Computed values

compound & space group & case & method & remark & result \\
\hline
Cd3SSeTe & Imm2 & (010) surface, 8.8 Å film & PET-OMAD-S (machine-learned potential) & - & surface energy per unit area 0.30 J m⁻² \\
Zr3N2 & R-3c & O substituting for N, 1 in 12 & DFT-PBEsol & - & density of states N(E) averaged over approximately E$_{F}$ ± 0.4 eV 0.440 states/eV per atom \\
ordered MoS$_{1.5}$Se$_{0.5}$ & - & atomically thin sheet & r²SCAN+SOC & - & electron affinity χ 4.28 eV \\
tetragonal RuAl$_{2}$ & #139 & - & DFT-PBE & - & lattice parameter a 3.154 Å; c-axis length 8.455 Å \\
monoclinic Al$_{2}$InP$_{2}$As & #8 & - & PBE+D3 & - & ΔE$_{f}$ -0.47 eV atom⁻¹ \\
trigonal TiSnSe$_{4}$ & #156 & - & PBE+D3(BJ) & - & lattice parameter a 3.672 Å; c-axis length 12.03 Å \\
rhombohedral CuInO$_{2}$(11-20) & #160 & film thickness 5.2 Å & DFT-PBEsol & doubtful: it includes the strain energy of another functional's geometry & surface energy per unit area 0.78 J m⁻² \\
tetragonal ordered Hf$_{0.25}$Zr$_{0.75}$O$_{2}$ & #115 & substitutional yttrium impurity at the zirconium site (site 2 of 2), substituted fraction x = 1/12 & DFT-PBE & - & computed maximum gap around the Fermi energy 4.154 eV; computed E$_{gap}$ (HOMO-LUMO) 0.000 eV \\
tetragonal ordered Mg$_{0.8}$Zn$_{0.2}$O & #87 & - & DFT-PBEsol & - & static dielectric constant κ 12.0 \\
trigonal SnPtS$_{4}$ & #164 & substitutional antimony impurity at the tin site, +2% (0001) epitaxial strain, dopant fraction 1/4 & optB88-vdW & - & substitutional energy 0.98 eV \\
trigonal ordered ZnSe$_{0.5}$Te$_{0.5}$ & #156 & substitutional iodine impurity at the tellurium site, substituted fraction x = 1/9 & DFT-PBEsol & - & substitutional energy 0.79 eV \\
orthorhombic ordered AlP$_{0.4}$As$_{0.6}$(100) & #44 & film thickness 4.0 Å & PBE+D4 & - & electron affinity χ 3.85 eV \\
hexagonal WSTe & #186 & atomically thin sheet, 3-layer & PBE+D3(BJ) & - & ⟨d$_{NN}$⟩ 2.522 Å; separation of the outermost nuclei along the surface normal 16.32 Å; mean interlayer distance 6.457 Å \\
Na5Cl3Br2 & C2/m & (100) surface, 13.6 Å film & DFT-PBEsol & - & electron affinity χ 2.01 eV \\
rhombohedral CdSnS$_{3}$ & #148 & substitutional thallium impurity at the cadmium site, substituted fraction x = 1/6 & B3LYP & doubtful & net spin magnetization integrated over the cell 0.500 Bohr magnetons; maximum site-projected spin moment 0.132 Bohr magnetons \\
ordered GaTe$_{0.5}$Se$_{0.5}$ & - & atomically thin sheet & PBE+D4 & doubtful & E$_{vac}$ − E$_{VBM}$ 5.44 eV \\